According to r²SCAN, hexagonal Ir₂SnSb₂ [P6₃/mmc] has a crystal density of 11.80 g/cm³, a formation energy with respect to competing phases of 145 meV per atom, a cohesion energy of 4.71 eV atom⁻¹ and a N(E_F) of 0.38 per eV per atom.
According to RPBE, the (110) facet of tetragonal LiFe₂Ir₄Ga [I4₁/amd] has a RPBE-calculated adsorption energy E_ads for CO of -2.07 eV.
At the r²SCAN level, the (102̄) facet of triclinic SrPbIn₂Ge₈N₁₄ [P1] (remark: may be polar) shows a γ_surf of 1.71 J/m^2.
According to r²SCAN, the (0001) surface of Cs2Nb3Se6 [P63/mcm] has a γ_surf of 0.20 J/m^2.
According to r2SCAN+U, tetragonal WO₃ [P4̄2₁m] has a shear modulus of elasticity of 75 GPa and an elastic modulus (E) of 191 GPa.
At the r2SCAN+rVV10 level, the (111) facet of cubic Li₅RhPd₄In₆ [F4̄3m] shows a γ_surf of 1.00 J/m^2.
According to r2SCAN+rVV10, tetragonal GaAl₃Sb₄ [I4̄2m] has a magnetic moment per atom of 0.00 μB/atom.
According to r²SCAN, the (101̄1) facet of hexagonal Ta₂Co₃Ga [P6₃/mmc] has a γ_surf of 2.75 J/m^2.
According to r2SCAN+rVV10, triclinic Er₁₀ZrCoNi₇Bi₁₁ [P1] has a crystal density of 10.87 g/cm³, a formation energy with respect to competing phases of 33 meV per atom and a N(E_F) of 0.08 per eV per atom.
According to the study of doping limits (r2SCAN+rVV10, against HSE06's band edges), hexagonal SnGe₄Si₃ [P6₃mc] has a p-type doping limit above the VBM of -1.61 eV and an n-type dopability limit below the conduction-band minimum (CBM) of -0.70 eV.
According to r²SCAN, Y8GeSi7 [C2] has a bulk modulus K of 92 GPa.
According to r2SCAN+rVV10, the (20-1) surface of InGa2S4 [P1] (remark: perhaps lowered by a distortion) has a γ_surf of 0.54 J/m^2.